r2SCAN+rVV10 run on hydroxylated α-Al2O3(0001), with 15.3 bridging OH per nm², surface O atom (bonded to 2 Al, and to Ti of the adsorbate; level with the adsorbate-free surface's top heavy atom; one of 3 alike) beside the adsorbed product of the step O-H* + (O)2TiCl2* → (O)3TiCl* + HCl (earlier: TiCl4 binds at O-H and loses Cl as HCl, then the grafted group loses Cl as HCl to another O-H), coverage 0.73 per nm² (remark: the product may have lower forms) finished: smallest bonded O–Al distance = 1.84 Å, max. O-Al bond distance = 1.97 Å, oxygen–titanium bond distance to the adsorbate = 1.78 Å